According to DFT-r2SCAN, the ordered Sn₀.₂₅Ge₀.₇₅O₂(001) surface (space group Immm, orthorhombic) (terminated by 2 O, with SnGe₃O₄ beneath) has a calculated surface gap of 1.68 eV.
According to r2SCAN+U, the VCaSrF₆(101̄2) surface (space group P3̄1c, trigonal) (terminated by 2 F, with F beneath) has a calculated surface gap of 2.14 eV.
At the DFT-r2SCAN level, the BeCdO₂(101) surface (space group I4̄2d, tetragonal) (terminated by half a plane of O, with Cd beneath) shows a calculated surface gap of 1.70 eV.
According to DFT-r2SCAN, the (10-11) surface of corundum-type In2O3 (space group R-3c) (ending in O over In) has a calculated surface gap of 1.18 eV.
According to DFT-r2SCAN, the (10-10) surface of BaYZn3GaO7 (space group P63mc) (ending in half a plane of O over BaYZn) has a calculated surface gap of 1.76 eV.
At the DFT-r2SCAN level, the hexaindium heptasulfide(101) surface (space group P2₁/m, monoclinic) (terminated by half a plane of In, with S beneath) shows a calculated surface gap of 0.46 eV.
At the r2SCAN+rVV10 level, the MgK₂Cl₄(001) surface (space group I4/mmm, tetragonal) (Cl-terminated, with K beneath) shows a calculated surface gap of 5.69 eV.
According to r2SCAN+rVV10, the (001) surface of MgPSe2S (space group C2/m) (ending in 2 Se over S) has a calculated surface gap of 2.53 eV.
According to r2SCAN+rVV10, the C₃H₈Cl₅N₂NaO₂Os(100) surface (space group P1̄, triclinic) (terminated by Cl (out of H₂ClO), with H₂O (out of H₂ClO) and Cl beneath) has a calculated surface gap of 0.20 eV.
At the r2SCAN+rVV10 level, the InBiS₃(100) surface (space group P2₁/m, monoclinic) (S-terminated, with InS beneath) shows a calculated surface gap of 1.58 eV.
At the r2SCAN+U level, the (001) surface of Zn3V4(PO4)6 (space group P-1) (ending in O over V, O and P) shows a calculated surface gap of 1.38 eV.
At the r2SCAN+U level, the FeVO₄·H₂O(010) surface (space group P1̄, triclinic) (terminated by H (out of OH), with O, H, O (out of OH) and Fe beneath) shows a calculated surface gap of 2.51 eV.
At the r2SCAN+rVV10 level, the TlCs₄SbCl₁₂(101) surface (space group I4₁/amd, tetragonal) (terminated by half a plane of Cs₂Cl₂, with TlCl₄ beneath) shows a calculated surface gap of 0.70 eV.
At the r2SCAN+U level, the barium nickel vanadate(011̄5) surface (space group R3̄, rhombohedral) (O-terminated, with 2 O beneath) shows a calculated surface gap of 2.96 eV.
According to r2SCAN+rVV10, the fibrous red phosphorus(1̄11) surface (terminated by 12 P, with P beneath) has a calculated surface gap of 1.82 eV.
At the DFT-r2SCAN level, the marcasite-type nickel diselenide(110) surface (Se-terminated, with Se and 2 Ni beneath) shows a calculated surface gap of 0.00 eV.
According to DFT-r2SCAN, the PdAg₂F₄(301) surface (space group I4/mmm, tetragonal) (AgF₂-terminated, with Pd beneath) has a calculated surface gap of 1.52 eV.
According to DFT-r2SCAN, the SnGa₂MgN₄(101) surface (space group I4̄2m, tetragonal) (terminated by half a plane of Mg, with N beneath) has a calculated surface gap of 0.91 eV.
At the r2SCAN+U+rVV10 level, the vanadium(III) oxychloride(001) surface (space group Pmmn, orthorhombic) (Cl-terminated, with V beneath) shows a calculated surface gap of 1.56 eV.
According to DFT-r2SCAN, the Hf₂MgO₅(001) surface (space group Cmcm, orthorhombic) (terminated by half a plane of MgO, with O beneath) has a calculated surface gap of 4.61 eV.
According to r2SCAN+rVV10, the Ca₄P₂Te(100) surface (space group I4̄2d, tetragonal) (terminated by half a plane of Te, with 2 Ca beneath) has a calculated surface gap of 1.79 eV.
At the DFT-r2SCAN level, the lanthanum oxytelluride(001) surface (space group I4/mmm, tetragonal) (terminated by half a plane of Te, with La beneath) shows a calculated surface gap of 2.22 eV.
According to DFT-r2SCAN, the Bi₂BaO₆(101̄0) surface (space group P3̄1m, trigonal) (terminated by half a plane of BaO₂, with Bi beneath) has a calculated surface gap of 1.49 eV.
At the DFT-r2SCAN level, the (103) surface of La2MgO4 (space group I4/mmm) (ending in half a plane of O over O and La) shows a calculated surface gap of 2.48 eV.
At the DFT-r2SCAN level, the (001) surface of Sc4SeS5 (space group C2/m) (ending in half a plane of S over S and Sc) shows a calculated surface gap of 0.44 eV.
According to DFT-r2SCAN, the NaScH₂P₂O₈(010) surface (space group Cc, monoclinic) (HO-terminated, with 2 O, O, H, half a plane of P, PO, O and HO beneath) has a calculated surface gap of 4.74 eV.
At the DFT-r2SCAN level, the ordered Mg₀.₂₅Zn₀.₇₅S(102) surface (space group I4̄2m, tetragonal) (MgZn₃S₄-terminated, with MgZn₃S₄ beneath) shows a calculated surface gap of 3.00 eV.
According to DFT-r2SCAN, the magnesium chromate(112) surface (space group Cmcm, orthorhombic) (O-terminated, with O beneath) has a calculated surface gap of 2.14 eV.
According to r2SCAN+rVV10, the (210) surface plane of galena (lead sulfide) (space group Fm3̄m, cubic) (PbS-terminated, with PbS beneath) has a calculated surface gap of 0.59 eV.
According to DFT-r2SCAN, the 6H-zinc selenide(101̄0) surface (ZnSe-terminated, with ZnSe beneath) has a calculated surface gap of 0.00 eV.
At the DFT-r2SCAN level, the ScYN₂(213̄4) surface (space group R3̄m, rhombohedral) (ScYN2-terminated, with ScYN2 beneath) shows a calculated surface gap of 0.41 eV.
According to DFT-r2SCAN, the lutetium titanate(110) surface (space group C2/m, monoclinic) (O-terminated, with O and Lu beneath) has a calculated surface gap of 3.66 eV.